Calculated properties

An O atom (in C2H7HfO3Zn; bonded to Zn and Hf; accepting an H bond from O) of the adsorbed product of the step Hf-O-H* + ZnEt2 → Hf-O-ZnEt* + C2H6 (earlier: HfCl4 binds at O-H and loses Cl as HCl, then H2O replaces the grafted group's Cl with OH, releasing HCl (three times)) on hydroxylated α-cristobalite SiO2(101) (single silanols, 4.9 OH/nm²) (θ = 0.61 nm⁻²) was studied in PBEsol ΔSCF on r2SCAN+rVV10 geometries (remark: not checked against measurements; the product may have lower forms), where its O 1s core-level shift with respect to O bound to 2 H atoms in gaseous H2O equals -3.78 eV.
the elementary step cyclo[C(CHC)CHCHCHCHCH]* → cyclo[C(CHC)CHCCHCHCH]* + H* on the Ru(0001) surface was studied in RPBE//rev-vdW-DF2, where its ETS − EIS, with the adsorbed reactant as initial state equals 0.92 eV.